HISS run on Nb5Ru(110) slab (P4/mmm), 9.1 Å slab finished: calculated bandgap = 0.00 eV
HSE06 run on Hf3NbCN2 (I4mm), (100) surface, 4.5 Å film finished: calculated bandgap = 0.00 eV
N12-SX run on SnAt2 (P63mc), atomically thin sheet, number of layers: 2 finished: calculated bandgap = 1.96 eV
rev-vdW-DF2 run on Ba2Pt2InSnGe4 (P4mm) finished: calculated bandgap = 0.00 eV
PBEsol run on Ta2Mn (I4/mmm), (001) surface, 14.5 Å film finished: calculated bandgap = 0.00 eV
PBEsol+SOC run on CoPt2 (I41/amd) finished: calculated bandgap = 0.00 eV
HSE06 run on HfVGa(100) slab (P4/nmm), 5.5 Å slab finished: calculated bandgap = 0.00 eV
HSE06 run on Ni2SeTe2(001) slab (P-1), 9.9 Å slab finished: calculated bandgap = 0.00 eV
HSEsol run on LaSnO(100) slab (P4/nmm), 4.0 Å slab finished: calculated bandgap = 0.00 eV
HSE06 run on pyrite-type PtAs2 finished: calculated bandgap = 0.68 eV; vs lab value: band gap 0.8 eV (polycrystal, thermal gap, approximate, sintered sample, from 700-1000 K data, resistivity vs temperature)
r²SCAN+SOC run on Hf4ZrC5(110) slab (I4/mmm), 4.6 Å slab finished: calculated bandgap = 0.00 eV
HSE06 run on Ti3Ru2 (P4/mmm), (101) surface, 6.0 Å film finished: calculated bandgap = 0.00 eV
PBEsol run on ZrTiSi4 (Pmma), (110) surface, 7.6 Å film finished: calculated bandgap = 0.00 eV
HISS run on Co2TeO3Cl2 (P21/m) finished: calculated bandgap = 4.69 eV
AM05 run on ZnCdSn2O6 (R3) finished: calculated bandgap = 1.02 eV
r2SCAN run on Co2AlGe2 (P-3m1) finished: calculated bandgap = 0.00 eV
HSE06 run on MgCd3S3Se (Cm), (010) surface, 8.3 Å film finished: calculated bandgap = 2.90 eV
PBEsol run on TaNb4Ru5 (P4/m) finished: calculated bandgap = 0.00 eV
HSE06 run on Cs4IrS2O2 (P-1) (remark: doubtful) finished: calculated bandgap = 1.20 eV
HSE06 run on LaZnSi (F222) finished: calculated bandgap = 0.00 eV
r²SCAN+rVV10 run on PdTeO3 (P21/m) finished: calculated bandgap = 0.77 eV
evGW0@r²SCAN run on LiMgAs (F-43m) finished: calculated bandgap = 2.16 eV
PBEsol run on TaWSi (Ima2) finished: calculated bandgap = 0.00 eV
r²SCAN+SOC run on YPtGa4 (Cmcm) finished: calculated bandgap = 0.00 eV